a-InGaZnO4 model prepared by cooling at 270 K/ps, Ga atom (bonded to 5 O; 3.86 Å from the defect) at an O vacancy (charge 0; the missing O was bonded to 2 In and 2 Zn; nearest metals Zn at 1.7 Å, In at 1.9 Å, In at 2.1 Å, Zn at 2.6 Å and Zn at 3.2 Å) by r2SCAN (remark: not checked against measurements; a learned potential made the glass; with the core hole its sign may differ) → initial-state Ga 1s binding energy relative to the average for gallium in the defect-free film -0.08 eV, initial-state chemical shift of the Ga 1s XPS binding energy from the same atom's defect-free value 0.09 eV